Ta2Co (I4/mcm)
functional: GGA-PBEsol
D(E) averaged from about 0.2 eV below to about 0.2 eV above EF: 0.833 states/eV per atom
direction-averaged ωp: 3.739 eV
unscreened plasma energy in the basal plane: 3.781 eV
Drude plasma energy ħω_p along the c axis: 3.654 eV
direction-averaged ρλ: 12.42 10⁻¹⁶ Ω m²
product of resistivity and electron mean free path in the ab plane: 12.33 10⁻¹⁶ Ω m²

CrCu3As2 (P-4m2)
functional: MS-B86bl
D(E) averaged from about 0.2 eV below to about 0.2 eV above EF: 0.440 states/eV per atom
spin polarization near EF: 52.78 %
maximum local spin moment: 2.355 Bohr magnetons

Ga3AlAs3N (Pmm2), on the lattice of Ga3AlP3N
functional: LDA
D(E) averaged from about 0.2 eV below to about 0.2 eV above EF: 0.042 states/eV per atom

SrPtAs (P63/mmc)
functional: AM05
D(E) averaged from about 0.2 eV below to about 0.2 eV above EF: 0.639 states/eV per atom

TaCu (Cmmm), on the lattice of TaAl
functional: WC
D(E) averaged from about 0.2 eV below to about 0.2 eV above EF: 0.896 states/eV per atom
mean magnitude of the group velocity on the Fermi surface: 5.096 10⁵ m/s
direction-averaged ωp: 6.647 eV
direction-averaged ρλ: 6.546 10⁻¹⁶ Ω m²

Sc2HfN (Immm), -2.4% biaxial strain in the (001) plane
functional: GGA-PBEsol
D(E) averaged from about 0.2 eV below to about 0.2 eV above EF: 0.774 states/eV per atom
mean magnitude of the group velocity on the Fermi surface: 3.017 10⁵ m/s
ΔE vs. the undeformed cell: 18.94 meV per atom
mean biaxial stress (tension positive): -7.510 GPa

SrZn2AgGa (I4mm)
functional: HSEsol
D(E) averaged from about 0.2 eV below to about 0.2 eV above EF: 0.433 states/eV per atom

ScTiAl6 (P-6m2)
functional: r²SCAN
D(E) averaged from about 0.2 eV below to about 0.2 eV above EF: 0.401 states/eV per atom

Hf2V3Co (R-3m), +2% uniaxial strain along [11-20]
functional: HSE
D(E) averaged from about 0.2 eV below to about 0.2 eV above EF: 0.303 states/eV per atom
ΔE vs. the undeformed cell: 3.131 meV per atom
tension-positive uniaxial stress: 3.390 GPa

Si2CGe (P3m1), +2.4% biaxial strain in the (0001) plane
functional: r²SCAN
D(E) averaged from about 0.2 eV below to about 0.2 eV above EF: 0.149 states/eV per atom
direction-averaged ωp: 1.901 eV
unscreened plasma energy in the basal plane: 2.115 eV
Drude plasma energy ħω_p along the c axis: 1.376 eV
direction-averaged ρλ: 56.01 10⁻¹⁶ Ω m²
product of resistivity and electron mean free path in the ab plane: 46.67 10⁻¹⁶ Ω m²

Ag2In2Se3S (Pm), -1% uniaxial strain along [010]
functional: GGA-PBEsol
D(E) averaged from about 0.2 eV below to about 0.2 eV above EF: 0.059 states/eV per atom
ΔE vs. the undeformed cell: 0.350 meV per atom
tension-positive uniaxial stress: -0.392 GPa

LaNiGa3 (I4mm)
functional: r²SCAN
D(E) averaged from about 0.2 eV below to about 0.2 eV above EF: 0.466 states/eV per atom

Pd2Ag2Zn (I4/mmm)
functional: GGA-PBEsol
D(E) averaged from about 0.2 eV below to about 0.2 eV above EF: 0.244 states/eV per atom

PdNi2InSb (P3m1), at 10 GPa
functional: AM05
D(E) averaged from about 0.2 eV below to about 0.2 eV above EF: 0.482 states/eV per atom

V4GaPb (P4/mmm)
functional: SCAN
D(E) averaged from about 0.2 eV below to about 0.2 eV above EF: 0.568 states/eV per atom

Ca2AuZn3 (R-3m)
functional: LDA
D(E) averaged from about 0.2 eV below to about 0.2 eV above EF: 0.507 states/eV per atom